crystal  functional  calculated least direct gap [eV]  calculated band gap with spin-orbit coupling [eV]  calculated least direct gap with spin-orbit coupling [eV]
antiperovskite SnCa3O  HSE06 hybrid DFT  0.37  0.23  0.23